tetragonal Ge3PtSr (I4mm), +3.6% strain along [001], no Poisson relaxation | HSE06 | min. optical phonon freq. at Γ (imag. as negative): 89.32 cm^-1
orthorhombic Cu2GeSe2Te (Imm2) | GAM | calculated E_g: 0.0 eV
rhombohedral PtTeY2 (R3m) | r2SCAN | ΔE_f: -1.5 eV atom⁻¹
tetragonal AlInMgSe4 (I-4), biaxially strained by +1% in the (110) plane | PBEsol (remark: without LO-TO splitting) | highest Γ-point phonon frequency: 359 cm^-1
InN, shear strain of +4.5% between the [1-100] and [0001] directions | OFR2 | calculated E_g: 0.0 eV; vs experimental value: unstrained InN (P63mc): band gap = 0.7 eV (300 K, direct)
triclinic BiInO8Ta2 (P-1) | r2SCAN | average distance between In and its 7 nearest neighbours: 2.317 Å
hexagonal HgP2 (P6_3/mmc) | rVV10 | min. optical phonon freq. at Γ (imag. as negative): 13.23 cm^-1
cubic AlCoIrZr (F-43m), biaxially strained by +1.2% in the (001) plane | HSE06 | magnetization M: 0.2 μ_B/atom
cubic AuFe4Nb (F-43m), in the unit cell of ZrFe4Au | HSE06 | magnetization M: 1.7 μ_B/atom
monoclinic Cd2Mg2STe3 (Cm) | HSE06 | bulk modulus B_0: 42 GPa
Bi3AlO (Pm-3m) | MACE-MPA-0 (machine-learned potential) | min. optical phonon freq. at Γ (imag. as negative): -67.90 cm^-1
VNi2Ag (P4/mmm) | PBEsol (remark: without LO-TO splitting) | highest Γ-point phonon frequency: 291 cm^-1
monoclinic Ag2B2S2SeTe (C2), biaxially strained by +3.6% in the (001) plane | PBEsol | calculated E_g: 1.1 eV
h-BN (P63/mmc), +1.5% uniaxial strain along [1-100] | LDA | min. optical phonon freq. at Γ (imag. as negative): 26.65 cm^-1
L12 FePd3 | WC | electronic density of states near the Fermi level (within about 0.2 eV): 0.923 states/eV per atom | average band velocity magnitude at E_F: 2.944 10⁵ m/s | spin polarisation in the vicinity of the Fermi level: -49.18 % | maximum site-projected spin moment: 3.325 Bohr magnetons; vs experimental value: ordered moment = 3.1 μB (ordered, for Fe)
tetragonal CdHg2Te4Zn (P-4m2), biaxially strained by +2% in the (110) plane | HSE06 | min. optical phonon freq. at Γ (imag. as negative): 24.72 cm^-1